According to DFT-PBEsol, orthorhombic CsNb₂O₄ [Pmm2] (compare: mixture) has a volume in PBEsol of 15.78 Å³ per atom, a formation energy in PBEsol of -2.460 eV per atom and a largest moment on an atom in PBEsol of 0.00 μB.

At the DFT-PBEsol level, rhombohedral Ra₃Sn₂Te₆ [R3̄c] (compare: mixture) shows a volume in PBEsol of 42.81 Å³ per atom and a formation energy in PBEsol of -0.939 eV per atom.

At the DFT-PBEsol level, triclinic Cs₂Ge₂Pt [P1̄] (compare: mixture) shows a volume in PBEsol of 31.67 Å³ per atom and a formation energy in PBEsol of -0.236 eV per atom.

According to DFT-PBEsol, monoclinic Au₁₀C₁₂PSZr₂₄ [P2₁/m] (compare: elements) has a volume in PBEsol of 16.31 Å³ per atom, a formation energy in PBEsol of -0.805 eV per atom and a largest moment on an atom in PBEsol of 0.00 μB.